BeTe in #216, cleavage along the (111) plane, fracture surfaces ending in Be and Te layers respectively, originally 2.45 Å apart
functional: r²SCAN
traction (at a rigid opening of 1.05 Å): 11.9 GPa
traction (at a rigid opening of 1.4 Å): 10.0 GPa
traction (at a rigid opening of 1.9 Å): 7.05 GPa
traction (at a rigid opening of 2.6 Å): 2.70 GPa
traction (at a rigid opening of 3.6 Å): 0.73 GPa

amorphous oxide with a metal composition of In:Ga:Zn = 5:1:3, O atom (bonded to 2 In and 3 Zn; to 1 In and 3 Zn without the defect; 3.26 Å from the defect) at interstitial H (charge -1; as H on metal; nearest metals Zn at 1.7 Å, In at 1.9 Å, Zn at 2.6 Å, In at 3.2 Å and In at 3.3 Å)
functional: r²SCAN
remark: not checked against measurements; a learned potential made the glass; usually not the lowest form at this charge; includes a lasting rearrangement of the glass; without the cell's charged background, about 0.2 eV higher per unit of positive charge; with the core hole its sign may differ
initial-state O 1s binding-energy shift (relative to its element's mean in the defect-free film): -0.19 eV
initial-state O 1s binding-energy shift (relative to the same atom without the defect): -0.14 eV

substitutional Pt at the Ti site 0.6 Å below the Si/Ti-terminated C54-TiSi2(131) surface, a < b < c setting
functional: rev-vdW-DF2
remark: this method missed its lab check on pure metals
substitution energy (Pt taken from solid Pt, Ti returned to solid Ti): 0.11 eV
segregation energy (from the like site 4.6 Å deep, negative if this site is favored): -0.80 eV

reaction MoF6* + SiI3* → MoF5* + SiFI3* on Si-terminated hexagonal MoSi2(10-11)
functional: harmonic transition-state theory on optB88-vdW//rev-vdW-DF2
remark: the same calculation in rev-vdW-DF2 missed its lab check on barriers; the surface itself rearranges; a much lower path may exist; only an estimate, as no saddle converged; further bonds break past the saddle
log10 of the backward rate constant in s⁻¹ (300 °C, per site at unit coverages): -2.2

HfSi2 in Cmcm, interstitial C next to a vacancy of Hf
functional: RPBE + defect scattering theory
remark: not checked against measurements
residual resistivity in the dilute limit (averaged over directions): 75.1 μΩ cm per at.%

zinc-blende SeZn in #216, Cd_Zn center
functional: r2SCAN with HSE06 band edges
only stable charge: 0.00 e

ZrO2 with the monoclinic P21/c structure, Pr acceptors on 6.25% of the cation sublattice, O-site vacancies (1.56%) providing charge compensation, zero external stress, random alloy modelled by one Zr30Pr2O63 SQS
functional: r²SCAN
remark: not checked against measurements
energy relative to the polar Pca21 phase: -26.7 meV per formula unit

NZr in #225, solute Fe atoms, chemical-potential range limited by precipitation of the pure elements or by vacancies forming spontaneously, without other compounds as competing phases
functional: PBEsol on r2SCAN geometries
remark: not checked against measurements
equilibrium activation energy of diffusion as an interstitial, from its most stable site (Zr-rich): 3.74 eV
equilibrium activation energy of diffusion as an interstitial, from its most stable site (N-rich): 5.80 eV